When a vacuum-separated HfO$_2$ (110) slab containing 6 cation planes and constructed from the tetragonal structure (space group P42/nmc) (indexing cell: 3.6 × 3.6 × 5.2 Å, adsorbate: O (as peroxide), coverage per face: 1 O per 26 Å² cell) is calculated with r2SCAN+rVV10 (remark: not checked against measurements; it may have no barrier to the lower form; only metastable), the in-plane surface stress τ in the direction of the 5.04 Å cell vector (positive in tension) is 3.54 N/m, the surface stress component perpendicular to the 5.04 Å axis (positive in tension) is 5.25 N/m and the absolute shear surface stress along the 5.04 Å lattice vector is 0.07 N/m.
We ran r2SCAN+rVV10 on a freestanding (100)-oriented Hf$_{0.5}$Zr$_{0.5}$O$_2$ thin film 6 cation layers thick, cut from the ferroelectric orthorhombic Pca2_1 phase (polar c axis, alternating Hf and Zr planes, 1 O adsorbed as peroxide on each surface per 26 Å² cell) (remark: not checked against measurements) and found that its in-plane surface stress τ in the direction of the 5.04 Å cell vector (positive in tension) is 0.96 N/m, its surface stress component perpendicular to the 5.04 Å axis (positive in tension) is 0.96 N/m and its absolute shear surface stress along the 5.04 Å lattice vector is 5.30 N/m.